{"formula": "wurtzite AlN", "sg": "P63mc", "case": "Au substitutional on Al (AuAl), q = -2", "xc": "DFT (r2SCAN)", "net atomic charge from Bader analysis for one Al atom 3.3 Å from the center of the defect [e]": 2.40}
{"formula": "clean Al(111)", "case": "surface Al atom (bonded to 2 Al, and to O and C of the adsorbate; 1.1 Å above the adsorbate-free surface's top heavy atom) beside the adsorbed product of the step OMe* → O* + CH3* (earlier: OMe is adsorbed alone), adsorbate coverage of 0.91 per nm²", "xc": "r2SCAN on r2SCAN+rVV10 geometries", "remark": "the product may have lower forms", "net Bader charge of the aluminum atom in the ground state [e]": 1.54, "atoms-in-molecules (AIM) charge on Al with the core vacancy present and its charge counted [e]": 0.69}
{"formula": "Si(100)-2×1 surface saturated with H–Si–Si–OH dimers, all oriented the same way within a row", "case": "Al atom (in C6H19AlN3; bonded to 3 N, and to O of the surface) of reacted Al(NMe2)3 (turned into C6H19AlN3 (with H from the slab, on O)), adsorbate coverage of 0.85 per nm²", "xc": "r2SCAN on r2SCAN+rVV10 geometries", "remark": "the surface is metastable, as it has a lower form; other products may be lower", "net Bader charge of the aluminum atom in the ground state [e]": 2.43, "atoms-in-molecules (AIM) charge on Al with the core vacancy present and its charge counted [e]": 2.81, "core-hole-induced increase in the adsorbate's Bader electron count (overestimates CT)": 0.18}
{"formula": "bare α-Al2O3 (0001) substrate", "case": "surface Al atom (bonded to 3 O, and to C of the adsorbate; 0.4 Å above the adsorbate-free surface's top heavy atom) beside intact adsorbed AlMeCl2, adsorbate coverage of 0.73 per nm²", "xc": "r2SCAN on r2SCAN+rVV10 geometries", "net Bader charge of the aluminum atom in the ground state [e]": 2.46, "atoms-in-molecules (AIM) charge on Al with the core vacancy present and its charge counted [e]": 2.86}